Calculated properties

AgCdSi3As5 (space group P1) was studied in DFT (r2SCAN), where its E_f equals -0.09 eV atom⁻¹.

Within DFT (PBEsol), KNaEuTaO5 (space group P4/nmm) is found to have a PBEsol energy gap between non-f states at the valency found in the Hubbard-I limit of 3.3 eV.